Simulation summary

Task: estimate the DFT (r2SCAN) result for rhombohedral Ga₃InAsSb₃ (R3m, #160) (biaxially strained by -4.5% in the (0001) plane).
Answer: lattice constant a 4.138 Å, lattice constant c 43.61 Å, density 5.886 g/cm³, mean distance to the nearest neighbour 2.562 Å, shortest distance from As to its first shell of neighbours 2.452 Å and longest distance from As to its first shell of neighbours 2.509 Å

Task: estimate the hybrid DFT (HSE06) result for VInF3 (Pm-3m).
Answer: lattice constant a 4.207 Å, density 4.966 g/cm³, mean distance to the nearest neighbour 2.278 Å, shortest distance from F to its first shell of neighbours 2.104 Å and longest distance from F to its first shell of neighbours 2.104 Å

Q: What does DFT-PBEsol give for rhombohedral WCrF₆ (R3̄, #148)?
A: The lattice constant a is 5.160 Å, the lattice constant c is 13.79 Å, the density is 5.481 g/cm³, the mean distance to the nearest neighbour is 1.930 Å and the mean distance from F to its 2 nearest neighbours is 1.970 Å.

Task: estimate the DFT (r2SCAN) result for orthorhombic Rb₄HCl₃ (Cmmm, #65) (6 GPa).
Answer: lattice constant a 8.530 Å, lattice constant b 12.04 Å, lattice constant c 4.259 Å, density 3.410 g/cm³, mean distance to the nearest neighbour 2.934 Å and shortest distance from H to its first shell of neighbours 2.842 Å

Task: estimate the DFT (r2SCAN) result for MgCdHgZnO4 (Cm).
Answer: lattice constant a 11.20 Å, lattice constant b 3.357 Å, lattice constant c 6.072 Å, density 6.879 g/cm³, mean distance to the nearest neighbour 2.025 Å and β of the conventional cell 99.26 °

Q: What does DFT (r2SCAN) give for Ca2PdNiZn (Imm2)?
A: The lattice constant a is 4.182 Å, the lattice constant b is 8.741 Å, the lattice constant c is 5.494 Å, the density is 5.136 g/cm³, the mean distance to the nearest neighbour is 2.684 Å and the shortest distance from Pd to its first shell of neighbours is 2.602 Å.

Task: estimate the DFT (r2SCAN) result for SrTiF6 (R-3m).
Answer: lattice constant a 7.157 Å, lattice constant c 6.985 Å, density 4.011 g/cm³ and mean distance to the nearest neighbour 1.965 Å

Task: estimate the r2SCAN+D3(BJ) result for trigonal NbHf₂Se₂Te₄ (P3m1, #156) (uniaxial strain ∥ [112̄0]: +1.5%).
Answer: lattice constant a 3.798 Å, lattice constant c 19.80 Å, density 7.441 g/cm³, mean distance to the nearest neighbour 2.778 Å, shortest distance from Se to its first shell of neighbours 2.674 Å and longest distance from Se to its first shell of neighbours 2.688 Å

Task: estimate the DFT-PBEsol result for orthorhombic InCuAuPt (F222, #22).
Answer: lattice constant a 5.629 Å, lattice constant b 5.631 Å, lattice constant c 7.953 Å, density 15.03 g/cm³, mean distance to the nearest neighbour 2.813 Å and mean distance from Pt to its 12 nearest neighbours 2.814 Å

Task: estimate the DFT (r2SCAN) result for tetragonal Cu₂NiFe (I4̄m2, #119).
Answer: lattice constant a 3.613 Å, lattice constant c 6.981 Å, density 8.806 g/cm³ and mean distance to the nearest neighbour 2.512 Å

Task: estimate the DFT (r2SCAN) result for tetragonal BiCu₂LiS₄ (I4̄2m, #121).
Answer: lattice constant a 5.504 Å, lattice constant c 11.04 Å, density 4.680 g/cm³, mean distance to the nearest neighbour 2.337 Å, shortest distance from Li to its first shell of neighbours 2.420 Å and longest distance from Li to its first shell of neighbours 2.420 Å

Q: What does hybrid DFT (HSE06) give for triclinic Zn₂Ge₂P₂SbAs (P1, #1) (biaxially strained by +2.4% in the (001) plane)?
A: The lattice constant a is 5.827 Å, the lattice constant b is 5.850 Å, the lattice constant c is 6.802 Å, the density is 4.770 g/cm³, the mean distance to the nearest neighbour is 2.415 Å and the shortest distance from Zn to its first shell of neighbours is 2.394 Å.